{"formula": "cesium dysprosium manganese sulfide CsDyMnS3", "sg": "Cmcm", "xc": "r²SCAN+rVV10", "electron effective mass along c [m₀]": 1.5, "electron effective mass along a [m₀]": 1.9, "me*[010] [m₀]": 18}
{"formula": "sodium iridium chloride NaIrCl6", "sg": "C2/c", "xc": "r²SCAN+rVV10", "effective mass mn* for electrons 14° away from [101] [m₀]": 3.3, "me*[010] [m₀]": 5.3, "effective mass of conduction electrons along a direction inclined 22° to the reciprocal lattice vector a* [m₀]": 6.2}
{"formula": "sodium thallium bismuth selenide Na2TlBiSe4", "sg": "P2/m", "xc": "r²SCAN+rVV10", "effective mass mn* for electrons 11° away from the a axis [m₀]": 0.25, "me*[010] [m₀]": 0.26, "electron effective mass at 11° from the normal to the ab plane [m₀]": 0.35}
{"formula": "Cs2K3NaBr6", "sg": "C2/m", "xc": "r²SCAN+rVV10", "electron effective mass at 9° from the normal to the ab plane [m₀]": 0.38, "effective mass mn* for electrons 9° away from the a axis [m₀]": 0.39, "me*[010] [m₀]": 0.40}
{"formula": "copper gold aluminum oxide CuAuAl2O4", "sg": "P-6m2", "xc": "r2SCAN", "in-plane (ab) electron effective mass [m₀]": 1.4, "electron effective mass along c [m₀]": 0.41}
{"formula": "rubidium thallium uranium oxide RbTlUO4", "sg": "I4mm", "xc": "r2SCAN", "in-plane (ab) electron effective mass [m₀]": 36}
{"formula": "potassium radium nickel fluoride KRa2Ni2F9", "sg": "R3m", "xc": "r²SCAN+U", "in-plane (ab) electron effective mass [m₀]": 6.8}
{"formula": "SrZnO2 (strontium zinc oxide)", "sg": "Pna21", "xc": "r2SCAN", "electron effective mass along a [m₀]": 0.33, "me*[010] [m₀]": 0.38, "electron effective mass along c [m₀]": 0.39}
{"formula": "Tl2GeF6", "sg": "P-3m1", "xc": "r2SCAN", "in-plane (ab) electron effective mass [m₀]": 0.51, "electron effective mass along c [m₀]": 0.69}
{"formula": "CaP (calcium monophosphide)", "sg": "P-6m2", "xc": "r2SCAN", "in-plane (ab) electron effective mass [m₀]": 1.8, "electron effective mass along c [m₀]": 0.10}
{"formula": "C10H10Cl6OZr", "sg": "P-1", "xc": "r²SCAN+rVV10", "effective mass mn* for electrons 14° away from [01−1] [m₀]": 7.3, "effective mass of conduction electrons along a direction inclined 19° to the reciprocal lattice vector a* [m₀]": 30}
{"formula": "lithium manganese oxide Li5Mn3O8", "sg": "P1", "xc": "r²SCAN+U", "effective mass mn* for electrons 15° away from [11−1] [m₀]": 3.0, "effective mass mn* for electrons 14° away from [111] [m₀]": 4.5, "effective mass mn* for electrons 6° away from [1−10] [m₀]": 22}
{"formula": "cerium aluminum sulfide Ce3AlS6", "sg": "Cmc21", "xc": "r2SCAN", "electron effective mass along a [m₀]": 9.0, "electron effective mass along c [m₀]": 11, "me*[010] [m₀]": 20}
{"formula": "scheelite-type potassium pertechnetate", "sg": "I41/a", "xc": "r2SCAN", "in-plane (ab) electron effective mass [m₀]": 2.9, "electron effective mass along c [m₀]": 6.1}
{"formula": "cesium silver lanthanum iodide Cs2AgLaI6", "sg": "P-3m1", "xc": "r²SCAN+rVV10", "in-plane (ab) electron effective mass [m₀]": 0.58, "electron effective mass along c [m₀]": 9.1}
{"formula": "lithium cadmium iridium fluoride Li2CdIrF8", "sg": "Cmmm", "xc": "r2SCAN", "me*[010] [m₀]": 29}
{"formula": "potassium thallium manganese bromide KTlMnBr4", "sg": "P21/m", "xc": "r²SCAN+U+rVV10", "electron effective mass at 7° from the normal to the ab plane [m₀]": 0.88, "effective mass mn* for electrons 7° away from the a axis [m₀]": 1.2, "me*[010] [m₀]": 1.4}
{"formula": "rubidium magnesium oxide Rb2MgO2", "sg": "Ibam", "xc": "r2SCAN", "electron effective mass along a [m₀]": 0.35, "electron effective mass along c [m₀]": 0.35, "me*[010] [m₀]": 0.40}
{"formula": "C6H3KN8O9", "sg": "P-1", "xc": "r²SCAN+rVV10", "effective mass of conduction electrons along a direction inclined 6° to the reciprocal lattice vector a* [m₀]": 3.9, "effective mass mn* for electrons 8° away from [01−1] [m₀]": 9.1, "effective mass mn* for electrons 18° away from [011] [m₀]": 25}
{"formula": "C11H10N2", "sg": "P-1", "xc": "r²SCAN+rVV10", "electron effective mass at 15° from the normal to the ab plane [m₀]": 3.4, "effective electron mass at 13° to the b* axis [m₀]": 4.4, "effective mass mn* for electrons 15° away from the a axis [m₀]": 12}
{"formula": "rubidium mercury fluoride RbHgF4", "sg": "C2/c", "xc": "r2SCAN", "electron effective mass along c [m₀]": 14, "me*[010] [m₀]": 16}
{"formula": "C20H36N6NiS2", "sg": "P-1", "xc": "r²SCAN+rVV10", "electron effective mass at 3° from the c axis [m₀]": 34}
{"formula": "InNpBr4", "sg": "C2/c", "xc": "r²SCAN+rVV10", "electron effective mass along c [m₀]": 35}
{"formula": "bismuth aluminum oxide BiAlO3", "sg": "R-3c", "xc": "r2SCAN", "in-plane (ab) electron effective mass [m₀]": 0.57, "electron effective mass along c [m₀]": 0.32}
{"formula": "C22H42Si2", "sg": "P-1", "xc": "r²SCAN+rVV10", "electron effective mass along a [m₀]": 2.3, "effective electron mass at 24° to the b* axis [m₀]": 37}
{"formula": "manganese zirconium tungsten oxide Mn2ZrWO8", "sg": "Cmmm", "xc": "r²SCAN+U", "electron effective mass along a [m₀]": 0.50, "electron effective mass along c [m₀]": 3.2, "me*[010] [m₀]": 24}
{"formula": "BBaScSe4", "sg": "P21/m", "xc": "r2SCAN", "me*[010] [m₀]": 0.83, "effective mass of electrons in the [10−1] direction [m₀]": 1.5, "effective mass mn* for electrons 18° away from [101] [m₀]": 2.8}
{"formula": "NaCuPd2F8", "sg": "P-1", "xc": "r2SCAN", "effective mass of electrons in the [101] direction [m₀]": 6.5, "effective electron mass along a direction 15° from [010] [m₀]": 26}
{"formula": "barium calcium phosphide BaCa2P2", "sg": "P-3m1", "xc": "r²SCAN+rVV10", "in-plane (ab) electron effective mass [m₀]": 0.56, "electron effective mass along c [m₀]": 0.81}
{"formula": "Na3Cu(CO3)(PO4)", "sg": "P21/m", "xc": "r2SCAN", "me*[010] [m₀]": 9.4, "electron effective mass along c [m₀]": 16}
{"formula": "barium molybdenum oxide BaMoO3", "sg": "C2221", "xc": "r²SCAN+U", "me*[010] [m₀]": 8.5, "electron effective mass along c [m₀]": 12}
{"formula": "C9H7ClN2O2", "sg": "P-1", "xc": "r²SCAN+rVV10", "effective mass mn* for electrons 10° away from the a axis [m₀]": 2.2, "electron effective mass at 6° from the c axis [m₀]": 9.2}